| formula | symmetry | theory | maximum local magnetic moment [μ_B] | μ_0M_s [T] | abs((N_↑ − N_↓)/(N_↑ + N_↓)) at EF [%] | energy of the lowest non-ferromagnetic order relative to the ferromagnetic state [meV per magnetic atom] |
|---|---|---|---|---|---|---|
| MnNiPt intermetallic | Pnma | PBE | 3.37 | 0.00 | 0.0 | -215 |